Calculated properties

Crystal  Space group  Theory  Electron work function [eV]
Nb3Mo7(31-1) surface  C2/m  r2SCAN+rVV10  4.00
TbNb2N4(130) surface  Cmcm  DFT-r2SCAN  2.71
Y2Ru(211) surface  I4/mcm  DFT-r2SCAN  2.69
MoPt2-type VPt2(110) surface  -  DFT-r2SCAN  5.01